DFT results

## Zn2AlO2N (Cmc21)
r²SCANh results
remark: without LO-TO splitting
highest Γ-point phonon frequency: 789 1/cm

## Th3Ni3Sb4 (I-43d)
r2SCAN results
remark: without LO-TO splitting
highest Γ-point phonon frequency: 195 1/cm

## ScGaO3 (R3c)
r2SCAN results
remark: without LO-TO splitting
highest Γ-point phonon frequency: 664 1/cm

## GdAgTi2O6 (Cmc2_1)
r2SCAN results
remark: without LO-TO splitting
highest Γ-point phonon frequency: 816 1/cm

## MgMoO4 (C2/m)
r2SCAN results
remark: without LO-TO splitting
highest Γ-point phonon frequency: 993 1/cm

## RbYHf2O6 (P2/m)
r²SCAN0 results
remark: without LO-TO splitting
highest Γ-point phonon frequency: 760 1/cm

## Mg4Te3S (P3m1)
r²SCAN+rVV10 results
remark: without LO-TO splitting
highest Γ-point phonon frequency: 371 1/cm

## MnGaV2O8 (P-1)
r²SCAN+U results
remark: without LO-TO splitting
highest Γ-point phonon frequency: 968 1/cm

## Sr2Zr7O16 (P-1)
r2SCAN results
remark: without LO-TO splitting
highest Γ-point phonon frequency: 745 1/cm

## Ti3Po2O10 (P-4m2)
HSE06 results
remark: without LO-TO splitting
highest Γ-point phonon frequency: 709 1/cm

## NaBiNb4O4F16 (C2)
r²SCANh results
remark: without LO-TO splitting
highest Γ-point phonon frequency: 1009 1/cm

## Al3O3(PO4) (P31m)
r2SCAN results
remark: without LO-TO splitting
highest Γ-point phonon frequency: 1234 1/cm

## CaLu2O4 (Fd-3m)
r²SCAN0 results
remark: without LO-TO splitting
highest Γ-point phonon frequency: 604 1/cm

## LuHgF5 (C2/c)
PBE0 results
remark: without LO-TO splitting
highest Γ-point phonon frequency: 584 1/cm

## Rb2NaSbSe2S2 (Fmm2)
r²SCAN+rVV10 results
remark: without LO-TO splitting
highest Γ-point phonon frequency: 355 1/cm

## SrAc2Si2O8 (R-3m)
r²SCAN+rVV10 results
remark: without LO-TO splitting
highest Γ-point phonon frequency: 946 1/cm

## CaMg5Ta2O2N6 (Pm)
r2SCAN results
remark: without LO-TO splitting
highest Γ-point phonon frequency: 792 1/cm

## NaSmCoTaO6 (Pmn2_1)
r2SCAN results
remark: without LO-TO splitting
highest Γ-point phonon frequency: 933 1/cm

## cubic HfV2O7 (Pa-3)
r²SCAN+U+rVV10 results
remark: without LO-TO splitting
highest Γ-point phonon frequency: 1061 1/cm

## FeRh3O6 (R3)
r²SCAN+U results
remark: without LO-TO splitting
highest Γ-point phonon frequency: 630 1/cm

## Tl2Hg4AlBr4Cl5 (P1)
HSEsol results
remark: without LO-TO splitting
highest Γ-point phonon frequency: 508 1/cm

## AcAs (Fm-3m)
HSE06 results
remark: without LO-TO splitting
highest Γ-point phonon frequency: 103 1/cm

## GeSiB2As4O13 (P1)
HSE06 results
remark: without LO-TO splitting
highest Γ-point phonon frequency: 1381 1/cm

## TiW2O8 (Cm)
r²SCAN+U results
remark: without LO-TO splitting
highest Γ-point phonon frequency: 1008 1/cm

## Zr7TiNb8O24N8 (P1)
HSE06 results
remark: without LO-TO splitting
highest Γ-point phonon frequency: 833 1/cm

## Mg4Si3As6Te (R3)
r²SCANh results
remark: without LO-TO splitting
highest Γ-point phonon frequency: 399 1/cm

## Rb2MnZr3O2F12 (Imm2)
PBEsol+U results
remark: without LO-TO splitting
highest Γ-point phonon frequency: 777 1/cm

## Ti3NbB3O13 (R3)
r2SCAN results
remark: without LO-TO splitting
highest Γ-point phonon frequency: 1084 1/cm

## BSb (F-43m)
HSEsol results
remark: without LO-TO splitting
highest Γ-point phonon frequency: 626 1/cm

## CsReO4 (Cmc21)
PBE0 results
remark: without LO-TO splitting
highest Γ-point phonon frequency: 1031 1/cm

## NaBiFeTaO6 (R3)
r²SCAN+U results
remark: without LO-TO splitting
highest Γ-point phonon frequency: 823 1/cm

## Pa3Ir3Sb4 (I-43d)
r2SCAN results
remark: without LO-TO splitting
highest Γ-point phonon frequency: 193 1/cm